Calculated properties

α-cristobalite SiO2(101) surface with 4.9 single silanol groups per nm², band of the O-H stretch of OH bonded to Si (2 modes per cell) at the reacting site before the step Mo(CO)6 → Mo(CO)5* + CO, 1.6 nm² cell by DFT-PBEsol (remark: such values missed their lab check in r2SCAN+rVV10) -> harmonic freq. (intensity-weighted avg.) 3586 cm^-1
a single B adatom on Ru(0001) by DFT-PBEsol (remark: the same calculation in r2SCAN+rVV10 missed its lab check on barriers) -> adatom migration barrier for hopping in the most favorable direction 0.518 eV
gaseous W(vinyl)F4, name: tetrafluoro(vinyl)tungsten by ωB97M-V//ωB97X-D3(BJ) (remark: not checked against measurements) -> AIE 8.39 eV
InGaZnO4 (P2/m), Zn on Ga's site next to Zn on Ga's site, Ga and Zn ordered in rows, charge +1, spin 3/2, about Cs symmetry, nucleus: O with 1 Ga at 1.92 Å and 2 Zn at 2.04 to 2.07 Å, 3.48 Å from the atom with the most spin, mean of 2 alike by r2SCAN on HSE06 geometries (remark: in a test radical the isotropic part was over 25% off the all-electron value) -> ¹⁷O A_iso -19.8 MHz, b(¹⁷O) in A∥ = a + 2b -22.4 MHz
CNC(CH3)NC on Co/Si-terminated CoSi(100) by RPBE//rev-vdW-DF2 (remark: the same calculation in rev-vdW-DF2 missed its lab check) -> formation energy taking CH4(g), NH3(g) and H2(g) as reference states 7.56 eV
gas-phase reaction Sr(NEt2)2 → SrH(NEt2) + EtN=CHMe by transition-state theory on PBE0-D3(BJ) (remark: not checked against measurements; the saddle lies below the separated products) -> log10 of the high-pressure-limit unimolecular rate constant k∞ in s⁻¹ at 200 °C 1.7, log10 of the high-pressure-limit unimolecular rate constant k∞ in s⁻¹ at 300 °C 4.1, log10 of the high-pressure-limit unimolecular rate constant k∞ in s⁻¹ at 400 °C 5.4
orthorhombic TiSi2 (Fddd), Rh_Si, with a the shortest axis and c the longest by RPBE (remark: not checked against measurements) -> formation energy relative to the most stable Rh site in the extreme Ti-rich limit, where a native defect has zero formation energy 0.00 eV, formation energy relative to the most stable Rh site in the extreme Si-rich limit, where a native defect has zero formation energy 4.53 eV, E_f − E_f,min for Rh sites at mid-range chemical potentials 2.00 eV
gaseous InCl(NH3), name: amminechloroindium by binary-encounter-Bethe (BEB) theory on Hartree-Fock orbitals with an ωB97M-V threshold (remark: not checked against measurements) -> σ_ion (total, electron impact, 10 eV) 0.336 Å², σ_ion (total, electron impact, 12 eV) 1.05 Å², σ_ion (total, electron impact, 15 eV) 2.66 Å², σ_ion (total, electron impact, 20 eV) 4.98 Å², σ_ion (total, electron impact, 30 eV) 7.93 Å², σ_ion (total, electron impact, 50 eV) 10.3 Å²